DFT results

- monoclinic Sc4CO in P2/m: PBEsol lowest optical phonon at the zone centre (negative if imaginary) 168.2 cm⁻¹, electron-phonon coupling constant λ 0.320, electrons' mean free path at 300 K 3.865 nm